DFT results

formula, case, method, remark, thermochemical onset at 0 K [eV]
dissociative ionization of gaseous AsHI into AsI + H⁺ + 2 e⁻ by electron impact, -, PBE0-D3(BJ)//ωB97X-D3(BJ), not checked against measurements, 16.32
gas-phase dissociative ionization e⁻ + Mo(SiMe3)F5 → MoF5 + SiMe3⁺ + 2 e⁻, -, ωB97M-V//ωB97X-D3(BJ), not checked against measurements; the neutral has a lower form, 7.62
gas-phase dissociative electron attachment e⁻ + GeMe(OMe)2 → Ge(OMe)2 + CH3⁻, -, ωB97M-V//ωB97X-D3(BJ), not checked against measurements, 0.87
fragmentation of an isolated V(OH)3 molecule into V(OH)2⁻ and OH upon electron attachment, -, B2GP-PLYP-D3(BJ)//ωB97X-D3(BJ), not checked against measurements; a ground state's spin is unsure, 3.78
gas-phase dissociative electron attachment e⁻ + W(NtBu)2(NMe2)2 → W(NtBu)(NMe2)2⁻ + NtBu, -, r2SCAN-D4//ωB97X-D3(BJ), not checked against measurements, 5.16
gas-phase dissociative electron attachment e⁻ + GaMe2(NSi2H6) → GaMe2 + NSi2H6⁻, -, PBE0-D3(BJ)//ωB97X-D3(BJ), not checked against measurements, 1.30
gas-phase dissociative ionization e⁻ + Mo(CO)2(CNMe) → Mo(CO)(CNMe)⁺ + CO + 2 e⁻, CNMe: methyl isocyanide, r2SCAN-D4//ωB97X-D3(BJ), not checked against measurements, 8.78
the gas-phase dissociative ionization e⁻ + SbHF2 → SbHF⁺ + F + 2 e⁻, -, PBE0-D3(BJ)//ωB97X-D3(BJ), not checked against measurements, 13.24